Computed values

r²SCAN run on monoclinic Ca2O3Rb2 (P21/c) finished: mh* at 14° from [101] = 5.9 m_e, mh* at 11° from [10−1] = 8.2 m_e, hole effective mass along b = 12 m_e
r2SCAN+rVV10 run on trigonal Br2Er2Si (P-3m1) (remark: 4f levels left out) finished: distance to the convex hull = 0.0 meV atom⁻¹, volumetric mass density = 6.27 g/cm3
r2SCAN+rVV10 run on orthorhombic Eu2NaSe3 (Immm) finished: optical dielectric constant (real part, 633 nm) = 6.2, imaginary part of the dielectric constant at a wavelength of 633 nm = 1.6
r²SCAN run on Pd5Sb2 (P63cm) finished: avg. Im ε_inter for λ from 800 to 2500 nm = 51